crystal	space group	system	functional	remark	result
HfC	-	(001) film, about 12 Å thick, with Zr for the outermost Hf	DFT (PBEsol)	-	density of states within about 0.2 eV of the Fermi level 0.161 states/eV per atom
molybdenum diboride (MoB₂)	-	(112̄0)-oriented slab, ca. 11 Å thick	rev-vdW-DF2	-	density of states within about 0.2 eV of the Fermi level 0.508 states/eV per atom
trigonal niobium hemicarbide (Nb₂C)	P3̄m1	-	DFT (PBEsol)	-	density of states within about 0.2 eV of the Fermi level 0.458 states/eV per atom
Ti2Pd3	Cmcm	(001) surface, 9.1 Å film	DFT (PBE)	-	density of states within about 0.2 eV of the Fermi level 0.914 states/eV per atom
CoGa3	P42/mnm	(100) surface, 6.3 Å film	DFT (PBE)	-	density of states within about 0.2 eV of the Fermi level 0.786 states/eV per atom
orthorhombic WGeSi	Cmmm	-	DFT (PBE)	-	density of states within about 0.2 eV of the Fermi level 0.194 states/eV per atom
TiSnSe4	P2/m	sheet, 1 layer	PBE+D3(BJ)	-	density of states within about 0.2 eV of the Fermi level 0.209 states/eV per atom
Ba	Fm-3m	(111) surface, 7.1 Å film	r2SCAN meta-GGA	-	density of states within about 0.2 eV of the Fermi level 2.080 states/eV per atom
Ag2CuSn	Pmmn	(100) surface, 9.4 Å film	DFT (PBEsol)	-	density of states within about 0.2 eV of the Fermi level 0.299 states/eV per atom
Sb3GaSe4Te2	Cm	-	rev-vdW-DF2	-	density of states within about 0.2 eV of the Fermi level 0.080 states/eV per atom
MnSe	Fm-3m	(001) surface, 12.8 Å film	DFT-LDA	-	density of states within about 0.2 eV of the Fermi level 0.702 states/eV per atom; spin polarisation near the Fermi level -38.08 %; largest spin moment on one atom 3.756 μB
tetragonal Co₂ZrSi₂ (cobalt zirconium silicide)	I4/mmm	(100)-oriented surface, film 7.4 angstroms in thickness	PW91	-	density of states within about 0.2 eV of the Fermi level 0.999 states/eV per atom
tetragonal HfNi₄As₂ (hafnium nickel arsenide)	P4₂/mnm	(001)-oriented surface, film 7.5 angstroms in thickness	revPBE	-	density of states within about 0.2 eV of the Fermi level 0.850 states/eV per atom
rhombohedral Ag₂Al₅ intermetallic	R3̄m	(112̄0)-oriented surface, film 5.7 angstroms in thickness	r2SCAN meta-GGA	doubtful: the cells may differ in a second way, such as a distortion that only some of them made, so their differences needn't come from the stated change	density of states within about 0.2 eV of the Fermi level 0.382 states/eV per atom
orthorhombic ordered NbAs₀.₅P₀.₅	Imm2	-	DFT (PBE)	doubtful	density of states within about 0.2 eV of the Fermi level 0.171 states/eV per atom; mean Fermi velocity 3.119 10⁵ m/s
Ti2SeS	Imm2	-	DFT (PBE)	doubtful	density of states within about 0.2 eV of the Fermi level 0.210 states/eV per atom
NbCu	P63/mmc	(10-10) surface, 13.8 Å film	DFT (PBEsol)	-	density of states within about 0.2 eV of the Fermi level 0.702 states/eV per atom
MoSi2-type Zr2Pd	I4/mmm	(100) surface, 5.0 Å film	WC	doubtful: the cell's symmetry or starting geometry may have kept it from a lower structure	density of states within about 0.2 eV of the Fermi level 1.358 states/eV per atom
bcc elemental lithium (110) surface	-	film 7.3 angstroms in thickness	PBE+D3(BJ)	-	density of states within about 0.2 eV of the Fermi level 0.495 states/eV per atom
orthorhombic PtNiGe (platinum nickel germanide)	Pmmn	(010)-oriented surface, film 11.0 angstroms in thickness	DFT (PBE)	-	density of states within about 0.2 eV of the Fermi level 0.597 states/eV per atom
monoclinic CaLa₅ intermetallic	C2/m	(010)-oriented surface, film 7.5 angstroms in thickness	DFT (PBE)	-	density of states within about 0.2 eV of the Fermi level 1.871 states/eV per atom
rhombohedral Ge₂Si₃C₃Sn₂ (112̄0) surface	R3m	film 5.4 angstroms in thickness	r2SCAN meta-GGA	-	density of states within about 0.2 eV of the Fermi level 0.442 states/eV per atom
trigonal HfZr₂CN₂ (101̄0) surface	P3̄m1	film 11.2 angstroms in thickness	DFT-LDA	-	density of states within about 0.2 eV of the Fermi level 0.333 states/eV per atom
BaMg2	-	(10-10) film, about 11 Å thick, with In for the outermost Mg	DFT-LDA	-	density of states within about 0.2 eV of the Fermi level 0.934 states/eV per atom
hafnium monosilicide (HfSi)	-	(100)-oriented slab, ≈14 Å thick, Hf → Zr substitution at the outermost Hf sites	WC	-	density of states within about 0.2 eV of the Fermi level 0.523 states/eV per atom
hexagonal Nb₃Te₄ (niobium telluride)	P6₃/m	(0001)-oriented surface, film 3.6 angstroms in thickness	DFT (PBE)	-	density of states within about 0.2 eV of the Fermi level 0.756 states/eV per atom
monoclinic BiVS₂Se₂	Pm	-	DFT-LDA	doubtful	density of states within about 0.2 eV of the Fermi level 0.243 states/eV per atom
tetragonal TiNiCu intermetallic	I4mm	(110)-oriented surface, film 4.3 angstroms in thickness	DFT-LDA	-	density of states within about 0.2 eV of the Fermi level 0.881 states/eV per atom
gray tin (elemental tin)	-	-	DFT-LDA	doubtful	density of states within about 0.2 eV of the Fermi level 0.054 states/eV per atom
PtCu2Al2	-	(001) film, about 13 Å thick ({110} on the underlying tetragonal axes), with Ni for the outermost Cu	AM05	-	density of states within about 0.2 eV of the Fermi level 0.312 states/eV per atom
hexagonal TiNb₄AlC₂ (titanium niobium aluminum carbide)	P6̄m2	(112̄0)-oriented surface, film 7.7 angstroms in thickness	DFT (PBEsol)	-	density of states within about 0.2 eV of the Fermi level 0.771 states/eV per atom
tetragonal RhPb₂ intermetallic	I4/mcm	-	r2SCAN meta-GGA	-	density of states within about 0.2 eV of the Fermi level 0.528 states/eV per atom